a mean-field microkinetic model on r²SCAN+rVV10//rev-vdW-DF2 (worse than guessing on published processes) gives thermal ALD of TiSi2 on Si-terminated C54-TiSi2(111) from TiI4, then SiH3CH3 (doses: 10 Pa for 2 s then 100 Pa for 10 s, with 5 s purges) (remark: this model missed its lab check; saturation is unsure, as dense layers rebuild the surface; no growth of TiSi2, with solid SiC favoured; that may be false, as this functional puts deposition too far uphill; not yet steady) a net Si growth per cycle (200 °C) of 0.00 atoms/nm² and a net Ti growth per cycle (200 °C) of 0.00 atoms/nm².